formula; symmetry; case; functional; remark; result
D022 WNi3; -; (100) slab, 5.3 Å slab; DFT-HSE06; -; theoretical electronic band gap 0.00 eV
Ti6RuFe; I4/mmm; -; PET-OMat-S (machine-learned potential); -; "elastic modulus C44 58.52 GPa; ν_VRH 0.308; longitudinal sound speed in the polycrystalline material 5.958 km/s; S-wave velocity of the polycrystalline material 3.138 km/s; Debye temperature derived from elastic moduli 419.3 K"
Sr4PbS5; I4/m, No. 87; -; DFT-PBEsol; -; Debye temperature derived from elastic moduli 299.2 K
ordered Hg0.4Zn0.6S0.6Se0.4; R3m, No. 160; neutral zinc self-interstitial, vs. pure elements, 40 atoms/cell; DFT-r2SCAN; -; E_f 2.24 eV
Ca2ScPt7P3; I-4m2; neutral Pt vacancy (site 2 of 4), 26-atom cell; r²SCAN+SOC; -; density of states within about 0.4 eV of the Fermi energy 0.335 states/eV per atom
RuCoNiAl; I-4m2, No. 119; -; DFT-PBEsol; -; "longitudinal sound speed in the polycrystalline material 5.962 km/s; S-wave velocity of the polycrystalline material 2.840 km/s; Debye temperature derived from elastic moduli 416.2 K"
Fe5Pt4Pd; P4/mmm, No. 123; (110) slab, 3.8 Å slab; EAM (force field); -; surface energy γ 2.54 J/m2
Ni2As; Fm-3m, No. 225; iron on the nickel site, substituted fraction x = 1/16; mBEEF; doubtful; "spin polarisation near the Fermi level -8.32 %; M_tot per cell 6.111 μ_B"
Mn2Fe4Co; R3m, No. 160; -; PET-OMat-S (machine-learned potential); -; lowest zone-center optical phonon frequency (negative if imaginary) 65.77 cm⁻¹
ordered In0.2Al0.6Ga0.2P0.6As0.4; Cm, No. 8; -; DFT-HSE06; -; enthalpy of formation -0.56 eV per atom
V4CuNi3; Fmm2, No. 42; -; N12; doubtful: it includes the strain energy of another functional's geometry; enthalpy of formation -0.03 eV per atom
TeS; P1, No. 1; bromine on the sulfur site (site 1 of 3), 16.7% Br substitution; r²SCAN+D3(BJ); -; "a-axis lattice constant 4.052 angstrom; unit-cell parameter b 4.645 angstrom; lattice parameter c 10.49 angstrom; mean dopant–neighbour distance over the 2 closest atoms 2.973 angstrom; atomic volume change ΔΩ/Ω_0 5.872 %"